First-principles data

[PBEsol on r2SCAN+rVV10 geometries] shorted metal-ferroelectric-metal structure of Pca2_1 Hf0.5Zr0.5O2(001) with Mo(110) as top and bottom electrodes, 8 cation planes thick, ordered alloy, bcc Mo strained to fit the film, single domain, polarization counted from cubic fluorite, with Sn in place of all the outermost cations at its top interface (remark: not checked against measurements; an interface reacted; such voltages were far off in lab checks, mostly with the wrong sign): built-in voltage Vbi (top minus bottom electron barrier, D = 0) = 0.56 V
[TASK on r2SCAN+rVV10 geometries] shorted capacitor of polar (Pca21) Hf0.5Zr0.5O2 (001) on Ti-ended TiN(111) and under Nb-ended NbN(111), 8 cation planes thick, ordered alloy, rock-salt TiN and rock-salt NbN strained to fit the film, abrupt single-domain model, polarization counted from cubic fluorite (remark: not checked against measurements; an electrode reconstructed; electrons in the film probably pin an interface's barrier; such voltages were far off in lab checks, mostly with the wrong sign): built-in voltage Vbi (top minus bottom electron barrier, D = 0) = 0.01 V